Simulation summary

Zn4Se3Te (space group Cm)
functional: r²SCAN
hole effective mass (harmonic mean over directions): 0.316 m_0

LaMgAsO (space group No. 129)
functional: r2SCAN+rVV10
remark: doubtful
hole effective mass (harmonic mean over directions): 0.485 m_0